compound  symmetry  theory  ΔHf [eV atom⁻¹]  experiment
ZnPt2Ti  I4/mmm  DFT-r2SCAN  -0.91  -
Fe2AsSe3  P21/c  DFT-r2SCAN  -0.25  -
thallium bismuth disulfide (TlBiS2)  R-3m  DFT-r2SCAN  -0.49  -
Nb2TiBaGe2Sb2  Fmmm  r2SCAN+rVV10  -0.54  -
AlFe3Si5  Cmm2  DFT-r2SCAN  -0.23  -
MgTeO3  P6322  r2SCAN+rVV10  -1.94  -
MnCo2N3  I-4m2  DFT-r2SCAN  -0.11  -
Co2Ta2GeSi  P21/m  DFT-r2SCAN  -0.52  -
Ru5Ba6CsO18  P-3m1  r2SCAN+rVV10  -2.11  -
Ti4MnGeO12  Cmmm  r2SCAN+U  -2.80  -
Sc6Mg2B8F  P3m1  DFT-PBEsol  -0.92  -
Ga4BeP4Se  Pmn21  DFT-r2SCAN  -0.59  -
SnTi4CaGe2O12  Pmmn  DFT-r2SCAN  -2.66  -
dipotassium trithionate (K2S3O6)  Pnma  DFT-r2SCAN  -1.60  formation enthalpy = -1678.2 kJ/mol (K5_1 type, 298 K)
V7SiO20  P-1  r2SCANh  -2.41  -
Fe3Ni5Al  Cmmm  DFT-r2SCAN  -0.20  -